Simulation summary

r2SCAN on HSE06 geometries predicts that a substitutional Os impurity at the Al site in w-AlN (charge +2, spin 1/2, about Cs symmetry, nucleus: N with 1 Os at 1.94 Å and 3 Al at 1.94 to 1.95 Å, 1.94 Å from the atom with the most spin) (remark: the sign means little, as η is near 1) has a C_Q(¹⁴N) of -2.32 MHz. r2SCAN on HSE06 geometries predicts that a substitutional Pd impurity at the Si site in beta-Si3N4 (charge +1, spin 1/2, about Cs symmetry, nucleus: N with 2 Si at 1.75 Å and 1 Pd at 1.83 Å, 1.83 Å from the atom with the most spin) has a C_Q(¹⁴N) of -1.52 MHz and an integrated spin magnetization in the atom's Voronoi volume of 0.047 electrons. r2SCAN on HSE06 geometries predicts that O on N's site next to Si on B's site in BN in F-43m (charge +1, spin 1/2, about Cs symmetry, nucleus: N with 3 B at 1.56 to 1.57 Å and 1 Si at 1.69 Å, 3.09 Å from the atom with the most spin, mean of 2 alike) (remark: this charge is never the stable one) has a C_Q(¹⁴N) of -0.67 MHz and an integrated spin magnetization in the atom's Voronoi volume of 0.022 electrons.